[r2SCAN meta-GGA] PdNiSi2 in Pmc21, (010) surface, 11.7 Å film: work function = 4.3 eV